According to the study of adsorption in HSE06+D4 (starting from PBEsol's structures), the (1 0 0) facet of tetragonal AgSm5S8 in No. 82 has an E_ads of CO (HSE06+D4) of -0.53 eV.